Calculated properties

Compound	Space group	System	Theory	Result
hexagonal InGaScP<sub>3</sub>	P6<sub>3</sub>mc, hexagonal	-	AM05	computed band gap 0.92 eV
orthorhombic AlBiO<sub>4</sub>	Cmmm, orthorhombic	-	r²SCAN	density 7.421 g/cm³; mean distance to the nearest neighbour 1.943 Å; lattice constant a 6.471 Å; lattice constant b 6.556 Å; lattice constant c 3.164 Å; mean distance from the Al site to its 6 nearest neighbours 1.938 Å
tetragonal ordered Mg<sub>0.5</sub>Hg<sub>0.5</sub>S	I-42d, tetragonal	-	PET-OMat-S (machine-learned potential)	elastic constant C44 25.98 GPa; Poisson's ratio (Hill average) 0.347; longitudinal speed of sound in a polycrystal 3.981 km/s; transverse speed of sound in a polycrystal 1.927 km/s; elastic Debye temperature 220.8 K
cubic HfNb<sub>2</sub>O<sub>7</sub>	Pa-3, cubic	at a pressure of 2 GPa	r²SCAN	computed band gap 4.36 eV
tetragonal ZnSO<sub>4</sub> (anhydrous zinc sulfate)	I-4, tetragonal	-	GGA-PBEsol	lowest optical phonon at the zone centre (negative if imaginary) 99.88 cm⁻¹
trigonal CrTiSi<sub>3</sub>C<sub>5</sub>	P3m1, trigonal	(0001) in-plane biaxial strain of +1%	r²SCAN	largest spin moment on one atom 1.954 μB; energy relative to the unstrained cell 3.126 meV/atom; mean in-plane stress, positive in tension 4.450 GPa
tetragonal BaZn<sub>2</sub>GaGe	I-4m2, tetragonal	cell parameters taken from BaAu<sub>2</sub>GaGe	GGA-PBEsol	resistivity at 300 K 39.5 μΩ cm
monoclinic Cs<sub>2</sub>KInBr<sub>2</sub>Cl<sub>2</sub>	P2/m, monoclinic	-	r²SCAN	density 3.396 g/cm³; mean distance to the nearest neighbour 3.342 Å; lattice constant a 8.356 Å; lattice constant b 4.823 Å; lattice constant c 8.359 Å; β of the conventional cell 109.3 °